At the rev-vdW-DF2//r²SCAN+rVV10 level, the reaction O-[C3H9Si]* + MoCl5 → O-MoCl4* + [C3H9Si]Cl at a full inhibitor layer of (dimethylamino)trimethylsilane (bound by SiMe3(NMe2) + H* → SiC3H9* + C2H7N; 2.5 per nm²), less one molecule per cell, on α-cristobalite SiO2(101) with 4.9 single silanols per nm² (1.63 nm² cell) (remark: not checked against measurements) shows a reaction energy before product desorption, relative to the separated reactants of 0.12 eV and an overall energy change of reaction from isolated reactants to isolated products of -0.15 eV.